DFT results

MgY$_{2}$GeO$_{6}$ [R$\bar{3}$, #148], neutral antisite germanium on the magnesium sublattice ($\mathrm{Ge_{Mg}}$), 40 atoms per supercell / DSH / computed widest gap near the Fermi level 4.804 eV / computed gap between filled and empty levels 4.804 eV
SrSiO3 [Pm-3m], Nb substituting for Si, 12.5% Nb / r²SCAN / lattice constant a 3.714 Å / mean distance from the doped site to its 6 nearest neighbours 2.010 Å / change in volume per atom 4.679 %
Rh$_{4}$InSn$_{6}$ [I$\bar{4}$2m, #121], (0 0 1) surface, 14.5 Å slab / HISS (remark: doubtful: it includes the strain energy of another functional's geometry) / surface energy 1.1 J/m2
TiMo$_{2}$RuN$_{4}$ [P$\bar{3}$m1, #164], (11$\bar{2}$0) surface, 4.3 Å slab / HSE06 / computed band gap 0.0 eV
HgZn$_{4}$S$_{3}$Se$_{2}$ [Imm2, #44], (1 0 0) surface, 7.9 Å slab / vdW-DF-cx / electron affinity 3.9 eV
NiB [Cmcm], Sn substituting for Ni, 1 in 12 / MS-B86bl / density of states within about 0.4 eV of the Fermi level 0.405 states/eV per atom
RbSbO$_{2}$ [C2/c, #15] / r²SCAN / volume 21 Å³/atom
CrPO$_{4}$F [C2/c, #15] / PBEsol / density of states within about 0.4 eV of the Fermi level 0.389 states/eV per atom / spin polarisation near the Fermi level 99.97 % / largest spin moment on one atom 1.769 μB
NiTi [I4/mmm, #139] / r²SCAN / lattice constant a 6.100 Å / lattice constant c 11.53 Å / density 6.598 g/cm³ / mean distance to the nearest neighbour 2.507 Å / mean distance from Ti to its 8 nearest neighbours 2.600 Å; vs experimental value: NiTi (β, Pm-3m): density 6.5 g/cm³
Ag$_{2}$CdSiSSe$_{3}$ [Cm, #8], (0 1 0) surface, 4.1 Å slab / LDA (remark: doubtful: it includes the strain energy of another functional's geometry) / surface energy 0.5 J/m2
BaPd$_{2}$Al [R$\bar{3}$m, #166], zinc at the aluminum position ($\mathrm{Zn_{Al}}$), 1 of 8 replaced / vdW-DF3-opt2 (remark: doubtful: it includes the strain energy of another functional's geometry) / substitution energy 0.6 eV
Mg$_{2}$Cu$_{3}$Zn [P6$_{3}$/mmc, #194], aluminum at the zinc position ($\mathrm{Al_{Zn}}$), 1 of 6 replaced / PBEsol / density of states within about 0.4 eV of the Fermi level 0.332 states/eV per atom
Tl$_{2}$Pt$_{2}$O$_{7}$ [Fd$\bar{3}$m, #227], cadmium at the thallium position ($\mathrm{Cd_{Tl}}$), 1 of 8 replaced / vdW-DF-C09 (remark: doubtful: it includes the strain energy of another functional's geometry) / substitution energy -0.3 eV
α-PbO2-type germanium oxide, vanadium at the germanium position, 1 of 8 replaced / evGW0@r2SCAN (remark: doubtful) / computed widest gap near the Fermi level 2.412 eV; vs experimental value: undoped GeO2 (amorphous): optical gap 5.63 eV
Mg$_{2}$Cd$_{2}$ZnS$_{5}$ [Imm2, #44], arsenic at the sulfur position ($\mathrm{As_{S}}$) (site 5 of 5), 1 of 15 replaced / r2SCAN+rVV10 (remark: doubtful: it includes the strain energy of another functional's geometry) / substitution energy 3.2 eV
YIrSi [Pnma], (010) surface, 4.2 Å film / LDA / density of states within about 0.2 eV of the Fermi level 0.775 states/eV per atom